DFT results

formula & symmetry & system & method & calculated min. direct gap [eV] \\
\hline
tetragonal KrF$_{2}$ & P4$_{2}$/mnm, No. 136 & pressure: 4 GPa & HSEsol+SOC & 4.807 \\
trigonal NaInHfF$_{6}$ & P312, No. 149 & - & HSE06 hybrid DFT & 5.555 \\